First-principles data

crystal	case	method	remark	¹⁷O quadrupolar coupling constant C_Q [MHz]	EFG tensor asymmetry
amorphous oxide of In and Zn in the atomic ratio 1:2	O atom (bonded to 1 In and 3 Zn; 3.04 Å from the defect) at interstitial H (charge +1; as a hydroxyl; nearest metals Zn at 2.3 Å, Zn at 2.5 Å, Zn at 2.5 Å, In at 2.6 Å and Zn at 2.7 Å)	DFT-r2SCAN	such values missed their lab check; a learned potential made the glass	-2.52	0.83